Simulation summary

Ag1 Fr2 I6 Tl1 [Fm-3m, no. 225] by r2SCAN+rVV10 → per-atom electron population of the occupied Tl(6s) states 1.4, centroid of the occupied Tl 6s PDOS (E_F = 0) -5.66 eV, per-atom electron population of the occupied Tl(6p) states 1.5, per-atom electron population of the occupied Ag(4d) states 9.8, centroid of the occupied Ag 4d PDOS (E_F = 0) -3.68 eV, per-atom electron population of the occupied I(5p) states 5.4
Cd1 Cu2 Gd2 [P4/mbm, no. 127] by DFT-r2SCAN → per-atom electron population of the occupied Gd(5d) states 2.5, centroid of the occupied Gd 5d PDOS (E_F = 0) -1.98 eV, per-atom electron population of the occupied Gd(4f) states 7.0, centroid of the occupied Gd 4f PDOS (E_F = 0) -5.46 eV, per-atom electron population of the occupied Cu(3d) states 9.7, centroid of the occupied Cu 3d PDOS (E_F = 0) -3.30 eV